Simulation summary

DFT-r2SCAN predicts that Li3(N3)Br2 (space group C2) has a volume of 18.9 Å³ per atom.